First-principles data

- Ge3Si (P63mc), (10-10) surface, 13.7 Å film, hydrogen-capped: TPSS ionization energy 4.4 eV
- diamond-cubic Ge (Fd-3m), (111) surface, 16.4 Å film, hydrogen-capped: PBE ionization energy 3.9 eV